With transition-state theory on rev-vdW-DF2//r2SCAN+rVV10, we obtain for the reaction Hf(NMe2)4 → HfC4H12N2* + C2H6N* + C2H6N* (Hf(NMe2)4 = tetrakis(dimethylamido)hafnium) at a full inhibitor layer of butanethiol (bound by BuSH → C4H9S* + H*; 0.7 per nm²) on dried amorphous SiO2 with 1.4 × 10¹⁴ free OH/cm² and strained, exposed surface Si (1.45 nm² cell, gas at 10 Pa) (remark: not checked against measurements; an unconfirmed saddle; one patch of a glass that a learned potential made; the product can fall back, so it assumes a further step that takes 1 s; the slab has a lower form; with estimated vibrations) a log10(net TOF / s⁻¹) at 150 °C, without competing reactions of -3.1, a log10(net TOF / s⁻¹) at 250 °C, without competing reactions of -6.3 and a log10(net TOF / s⁻¹) at 350 °C, without competing reactions of -8.6.